Simulation summary

formula & symmetry & theory & result \\
\hline
NbLiCsCl6 & No. 163 & r²SCAN+rVV10 & number of electrons in occupied 5p states per Cs atom 6.0; Cs 5p-band center vs. VBM (occupied states) -8.36 eV; number of electrons in occupied 4d states per Nb atom 3.5; number of electrons in occupied 3p states per Cl atom 5.5; Cl 3p-band center vs. VBM (occupied states) -3.80 eV \\
Au5TiSc4 & No. 123 & r2SCAN & number of electrons in occupied 3d states per Sc atom 1.9; occupied Sc 3d band center relative to the Fermi level -2.47 eV; number of electrons in occupied 3d states per Ti atom 2.9; occupied Ti 3d band center relative to the Fermi level -1.58 eV; number of electrons in occupied 5d states per Au atom 9.6; occupied Au 5d band center relative to the Fermi level -5.20 eV \\
CaB12 & No. 225 & r2SCAN & number of electrons in occupied 2p states per B atom 2.4; occupied B 2p band center relative to the Fermi level -4.34 eV \\
ZrGaSe & No. 139 & r2SCAN & number of electrons in occupied 4p states per Se atom 4.5; occupied Se 4p band center relative to the Fermi level -3.80 eV \\
Ga4V5 & No. 139 & r2SCAN & number of electrons in occupied 3d states per V atom 4.0; occupied V 3d band center relative to the Fermi level -1.58 eV; number of electrons in occupied 4s states per Ga atom 1.1; occupied Ga 4s band center relative to the Fermi level -7.02 eV; number of electrons in occupied 4p states per Ga atom 2.3; occupied Ga 4p band center relative to the Fermi level -3.69 eV \\
In2CuTe4 & No. 12 & r²SCAN+rVV10 & number of electrons in occupied 3d states per Cu atom 9.7; occupied Cu 3d band center relative to the Fermi level -2.81 eV; number of electrons in occupied 5s states per In atom 1.2; occupied In 5s band center relative to the Fermi level -6.13 eV; number of electrons in occupied 5p states per In atom 1.7; number of electrons in occupied 5s states per Te atom 1.8 \\
C7H13NO4 & No. 7 & r²SCAN+rVV10 & number of electrons in occupied 2p states per C atom 2.6; C 2p-band center vs. VBM (occupied states) -5.08 eV; number of electrons in occupied 1s states per H atom 0.6; H 1s-band center vs. VBM (occupied states) -4.98 eV; number of electrons in occupied 2p states per O atom 4.5; O 2p-band center vs. VBM (occupied states) -3.16 eV \\
Rh4LaO8 & No. 166 & r2SCAN & number of electrons in occupied 5d states per La atom 1.1; occupied La 5d band center relative to the Fermi level -4.74 eV; number of electrons in occupied 4f states per La atom 0.3; occupied La 4f band center relative to the Fermi level -3.12 eV; number of electrons in occupied 4d states per Rh atom 7.2; occupied Rh 4d band center relative to the Fermi level -2.78 eV \\
Pd2Ni2TiZr2As4 & No. 6 & r2SCAN & number of electrons in occupied 4d states per Pd atom 9.2; occupied Pd 4d band center relative to the Fermi level -4.05 eV; number of electrons in occupied 4s states per As atom 1.6; occupied As 4s band center relative to the Fermi level -12.10 eV; number of electrons in occupied 4p states per As atom 3.8; occupied As 4p band center relative to the Fermi level -4.20 eV \\
TaPtBaO6 & No. 149 & r2SCAN & number of electrons in occupied 2p states per O atom 4.9; occupied O 2p band center relative to the Fermi level -3.02 eV \\
C9H15GdO12 & No. 9 & r²SCAN+rVV10 & number of electrons in occupied 5d states per Gd atom 1.1; Gd 5d-band center vs. VBM (occupied states) -4.10 eV; number of electrons in occupied 4f states per Gd atom 7.0; Gd 4f-band center vs. VBM (occupied states) -2.65 eV; number of electrons in occupied 1s states per H atom 0.4; H 1s-band center vs. VBM (occupied states) -6.59 eV \\
La2WO6 & Pbca & r2SCAN & number of electrons in occupied 2p states per O atom 4.8; O 2p-band center vs. VBM (occupied states) -1.87 eV \\